DFT results

* Tl2CrF6 (P-3m1): r2SCAN+U electron effective mass m_n* (density of states) 14 m_0, 300 K effective density of conduction-band states N_C 1.3e+21 cm^-3, gap to the next-higher conduction band in the same spin channel 1.46 eV, effective mass of holes 3.8 m_0, density-of-states mass m_d* for holes 8.8 m_0, hole effective density of states (Nv) at 300 K 6.6e+20 cm^-3
* KAtCl4 (I4/mcm): r2SCAN+rVV10 electron effective mass m_n* (density of states) 1.8 m_0, 300 K effective density of conduction-band states N_C 6e+19 cm^-3, energy distance from the lowest conduction band to the next 0.01 eV, effective mass of holes 23 m_0, density-of-states mass m_d* for holes 22 m_0, hole effective density of states (Nv) at 300 K 2.6e+21 cm^-3
* C7H6N6O6 (P-1): r2SCAN+rVV10 electron effective mass m_n* (density of states) 9.1 m_0, 300 K effective density of conduction-band states N_C 6.9e+20 cm^-3, energy distance from the lowest conduction band to the next 0.07 eV, effective mass of holes 12 m_0, density-of-states mass m_d* for holes 11 m_0, hole effective density of states (Nv) at 300 K 9.4e+20 cm^-3
* dicalcium cuprate (Immm): DFT (r2SCAN) electron effective mass m_n* (density of states) 4.4 m_0, 300 K effective density of conduction-band states N_C 2.3e+20 cm^-3, gap to the next-higher conduction band in the same spin channel 1.49 eV, effective mass of holes 0.81 m_0, density-of-states mass m_d* for holes 2.6 m_0, hole effective density of states (Nv) at 300 K 1e+20 cm^-3
* LaNiI (P-3m1): r2SCAN+rVV10 electron effective mass m_n* (density of states) 3.9 m_0, 300 K effective density of conduction-band states N_C 1.9e+20 cm^-3, energy distance from the lowest conduction band to the next 0.30 eV, effective mass of holes 1.5 m_0, density-of-states mass m_d* for holes 7.1 m_0, hole effective density of states (Nv) at 300 K 4.7e+20 cm^-3
* Ac2FeCrO6 (P4/mmm): r2SCAN+U electron effective mass m_n* (density of states) 9.9 m_0, 300 K effective density of conduction-band states N_C 7.8e+20 cm^-3, gap to the next-higher conduction band in the same spin channel 0.08 eV, effective mass of holes 3.6 m_0, density-of-states mass m_d* for holes 4.0 m_0, hole effective density of states (Nv) at 300 K 2e+20 cm^-3
* Rb2CuCr4O14·2H2O (P-1): DFT (r2SCAN) electron effective mass m_n* (density of states) 10 m_0, 300 K effective density of conduction-band states N_C 8.4e+20 cm^-3, gap to the next-higher conduction band in the same spin channel 0.59 eV, ΔE from CBM to opposite-spin CBM 0.58 eV, density-of-states mass m_d* for holes 17 m_0, hole effective density of states (Nv) at 300 K 1.7e+21 cm^-3
* LaSc(PO4)2 (P-3m1): DFT (r2SCAN) electron effective mass m_n* (density of states) 2.9 m_0, 300 K effective density of conduction-band states N_C 1.2e+20 cm^-3, energy distance from the lowest conduction band to the next 0.26 eV, effective mass of holes 2.2 m_0, density-of-states mass m_d* for holes 3.5 m_0, hole effective density of states (Nv) at 300 K 1.6e+20 cm^-3
* Sm2UN4 (Pbam): DFT (r2SCAN) electron effective mass m_n* (density of states) 5.4 m_0, 300 K effective density of conduction-band states N_C 3.1e+20 cm^-3, energy distance from the lowest conduction band to the next 0.00 eV, effective mass of holes 1.4 m_0, density-of-states mass m_d* for holes 1.4 m_0, hole effective density of states (Nv) at 300 K 4e+19 cm^-3
* FrMn(HSO4)(SO4)·2H2O (P1): r2SCAN+U electron effective mass m_n* (density of states) 0.30 m_0, 300 K effective density of conduction-band states N_C 4.2e+18 cm^-3, gap to the next-higher conduction band in the same spin channel 1.84 eV, ΔE from CBM to opposite-spin CBM 0.17 eV, effective mass of holes 7.4 m_0, density-of-states mass m_d* for holes 6.2 m_0
* Pb2MnPuO6 (C2/m): r2SCAN+U electron effective mass m_n* (density of states) 9.1 m_0, 300 K effective density of conduction-band states N_C 6.9e+20 cm^-3, gap to the next-higher conduction band in the same spin channel 0.00 eV, effective mass of holes 12 m_0, density-of-states mass m_d* for holes 8.1 m_0, hole effective density of states (Nv) at 300 K 5.8e+20 cm^-3
* ordered Cs0.8K0.2I (I4/mmm): r2SCAN+rVV10 electron effective mass m_n* (density of states) 0.35 m_0, 300 K effective density of conduction-band states N_C 5.3e+18 cm^-3, energy distance from the lowest conduction band to the next 0.18 eV, effective mass of holes 4.0 m_0, density-of-states mass m_d* for holes 7.4 m_0, hole effective density of states (Nv) at 300 K 5e+20 cm^-3
* Pb4EuSb3O13 (Cm): DFT (r2SCAN) electron effective mass m_n* (density of states) 15 m_0, 300 K effective density of conduction-band states N_C 1.4e+21 cm^-3, gap to the next-higher conduction band in the same spin channel 0.82 eV, ΔE from CBM to opposite-spin CBM 0.81 eV, effective mass of holes 4.4 m_0, density-of-states mass m_d* for holes 4.1 m_0
* alpha-lanthanum disulphide (P21/c): DFT (r2SCAN) electron effective mass m_n* (density of states) 0.45 m_0, 300 K effective density of conduction-band states N_C 7.6e+18 cm^-3, energy distance from the lowest conduction band to the next 1.16 eV, effective mass of holes 0.56 m_0, density-of-states mass m_d* for holes 2.0 m_0, hole effective density of states (Nv) at 300 K 6.8e+19 cm^-3
* Cs2SnI2Cl4 (I4/mmm): r2SCAN+rVV10 electron effective mass m_n* (density of states) 0.44 m_0, 300 K effective density of conduction-band states N_C 7.2e+18 cm^-3, energy distance from the lowest conduction band to the next 3.79 eV, effective mass of holes 1.5 m_0, density-of-states mass m_d* for holes 3.0 m_0, hole effective density of states (Nv) at 300 K 1.3e+20 cm^-3
* SbP2O6F (C2/c): DFT (r2SCAN) electron effective mass m_n* (density of states) 6.5 m_0, 300 K effective density of conduction-band states N_C 4.2e+20 cm^-3, energy distance from the lowest conduction band to the next 0.00 eV, effective mass of holes 2.0 m_0, density-of-states mass m_d* for holes 4.0 m_0, hole effective density of states (Nv) at 300 K 2e+20 cm^-3
* Gd2H2I3Br (P3m1): r2SCAN+rVV10 electron effective mass m_n* (density of states) 26 m_0, 300 K effective density of conduction-band states N_C 3.4e+21 cm^-3, gap to the next-higher conduction band in the same spin channel 0.01 eV, effective mass of holes 1.5 m_0, density-of-states mass m_d* for holes 2.8 m_0, hole effective density of states (Nv) at 300 K 1.2e+20 cm^-3
* Na5AuCl4 (I4/mmm): r2SCAN+rVV10 electron effective mass m_n* (density of states) 1.9 m_0, 300 K effective density of conduction-band states N_C 6.6e+19 cm^-3, energy distance from the lowest conduction band to the next 1.84 eV, effective mass of holes 0.68 m_0, density-of-states mass m_d* for holes 1.2 m_0, hole effective density of states (Nv) at 300 K 3.3e+19 cm^-3
* Ba2GeP2 (P21/c): r2SCAN+rVV10 electron effective mass m_n* (density of states) 1.0 m_0, 300 K effective density of conduction-band states N_C 2.6e+19 cm^-3, energy distance from the lowest conduction band to the next 0.20 eV, effective mass of holes 1.1 m_0, density-of-states mass m_d* for holes 1.2 m_0, hole effective density of states (Nv) at 300 K 3.3e+19 cm^-3
* NaCuZr2Se5 (Cmcm): DFT (r2SCAN) electron effective mass m_n* (density of states) 1.7 m_0, 300 K effective density of conduction-band states N_C 5.5e+19 cm^-3, energy distance from the lowest conduction band to the next 0.00 eV, effective mass of holes 0.47 m_0, density-of-states mass m_d* for holes 0.94 m_0, hole effective density of states (Nv) at 300 K 2.3e+19 cm^-3
* Ba2NiN2 (I4/mmm): DFT (r2SCAN) electron effective mass m_n* (density of states) 0.98 m_0, 300 K effective density of conduction-band states N_C 2.4e+19 cm^-3, gap to the next-higher conduction band in the same spin channel 0.26 eV, effective mass of holes 17 m_0, density-of-states mass m_d* for holes 20 m_0, hole effective density of states (Nv) at 300 K 2.2e+21 cm^-3
* Mg2Al3MoS8 (R-3m): DFT (r2SCAN) electron effective mass m_n* (density of states) 1.4 m_0, 300 K effective density of conduction-band states N_C 4.4e+19 cm^-3, gap to the next-higher conduction band in the same spin channel 0.11 eV, effective mass of holes 9.6 m_0, density-of-states mass m_d* for holes 19 m_0, hole effective density of states (Nv) at 300 K 2e+21 cm^-3
* Sr3MgH8 (P63mc): DFT (r2SCAN) electron effective mass m_n* (density of states) 1.7 m_0, 300 K effective density of conduction-band states N_C 5.8e+19 cm^-3, energy distance from the lowest conduction band to the next 0.00 eV, effective mass of holes 2.4 m_0, density-of-states mass m_d* for holes 3.9 m_0, hole effective density of states (Nv) at 300 K 1.9e+20 cm^-3
* Y3AsS6 (Cmc21): DFT (r2SCAN) electron effective mass m_n* (density of states) 4.4 m_0, 300 K effective density of conduction-band states N_C 2.3e+20 cm^-3, energy distance from the lowest conduction band to the next 0.00 eV, effective mass of holes 1.2 m_0, density-of-states mass m_d* for holes 2.3 m_0, hole effective density of states (Nv) at 300 K 8.8e+19 cm^-3